First-principles data

| Crystal | Space group | Case | Method | Remark | Calculated E$_{g}$ [eV] | experiment |
|---|---|---|---|---|---|---|
| fluorite-type SiO2 | Fm-3m | - | HSE06 | - | 3.6 | SiO2 (amorphous): band gap = 8.9 eV (approximate) |
| Au1 Ca1 La1 S1 Se2 | Cmcm | at p = 6 GPa | M08-SO | - | 4.0 | - |
| 1T-PtSe2 | P-3m1 | +2.25% shear strain between [1-100] and [11-20] | HSE06+D3(BJ) | - | 0.0 | PtSe2 (1T, P-3m1): band gap = 0.62 eV (film, bilayer, scanning tunneling spectroscopy) |
| Co2 Nb2 Ti1 W1 | I4mm | (001) biaxial strain, ε = +1.5% | HSE06 | - | 0.0 | - |
| CSe2 | P42/mnm | - | HSE06+D3 | doubtful: it relaxed to a cell whose proportions differ from the given one's by over 8% | 3.3 | - |
| Pt5 Rh1 Ru4 | P4/mmm | same cell size and shape as RhPt$_{5}$Cu$_{4}$ | HISS | - | 0.0 | - |
| ordered In$_{0.4}$Ga$_{0.6}$As | Imm2 | +3% biaxial strain in (001), no Poisson relaxation | HSE06 | - | 0.3 | In0.4Ga0.6As (alloy, F-43m): band gap = 0.9 eV (polycrystal, direct, n-type, extrapolated to 0 K, optical absorption) |
| Mn1 O2 S1 Se1 Sr2 Zn1 | P3m1 | - | vdW-DF-cx | - | 0.7 | - |
| C4 Cl3 Co1 O4 Pb1 | R3 | same cell size and shape as C$_{4}$Cl$_{3}$CoO$_{4}$Sn | M11 | - | 8.3 | - |
| Ba1 Br1 Sb1 Sr1 | R3m | same cell size and shape as BaSrSbI | r2SCAN+rVV10+SOC | - | 1.3 | - |
| AgGaSeSO8 | Cm | - | HSE06 | - | 3.7 | - |
| Mn5Ni6Al | Immm | - | TM | - | 0.0 | - |
| Ga7AlAs2Sb6 | Pm | +0.8% biaxial strain in the (001) plane | HSE06 | - | 0.4 | - |
| As | R$\bar{3}$m | - | HSE03 | - | 0.0 | As (amorphous): band gap = 1.18 eV (300 K) |
| Cu3Au-type VIr$_{3}$ | - | at p = 2 GPa | WC | - | 0.0 | - |
| N2 Sc4 Te3 | Pnma | +1.5% strain applied along the [100] axis | r2SCANh | - | 1.8 | - |